Calculated properties

Cu1 Na2 S4 Sb1 (No. 121) by HSEsol => volume 24 Å3/atom
Al3 Co1 Ti2 (No. 166), under 8 GPa pressure by SevenNet-l3i5 (machine-learned potential) => volume 14 Å3/atom
ordered Sn₁.₅Si₀.₅C₃ (No. 160) by vdW-DF2 => volume 14 Å3/atom
ordered Co₃Si₀.₅Ge₀.₅ (No. 225) by HSE => volume 12 Å3/atom
Cd2 Hg1 S1 Se2 (No. 156) by r²SCAN+D3(BJ)+SOC => volume 27 Å3/atom
As1 F1 Sr1 Zn1 (No. 129) by PET-MAD-S 1.6 (machine-learned potential) => volume 19 Å3/atom
Ag3 Cu1 Ti2 (No. 187), under biaxial strain of -1.5% in the (112̄0) plane by HSE => volume 16 Å3/atom
C4 Ti4 V3 Zr1 (No. 160) by PET-OMAD-S (machine-learned potential) => volume 13 Å3/atom